Simulation summary

## 2H-AgCoO$_{2}$
HSE06 hybrid DFT results
calculated band gap: 2.76 eV

## CuZn$_{2}$AlTe$_{4}$ in #121
r2SCANh results
calculated band gap: 2.25 eV